* (110) PdNbTiHf surface (P4mm, No. 99), d_slab = 6.9 Å: r2SCAN+D3(BJ)-ATM E_surf 2.29 J/m^2
* Cs2TeCl4I2 (I4/mmm, No. 139): r2SCAN meta-GGA electron effective mass 0.42 m_0
* Ca2Pt4Ga3Al (P-4m2): r2SCAN meta-GGA cell length a 4.113 Å, cell parameter along the c axis 10.94 Å
* Ni2AuSn4 (R-3m), (11-20) surface, 8.4 Å film: r2SCAN meta-GGA E_surf 0.91 J/m^2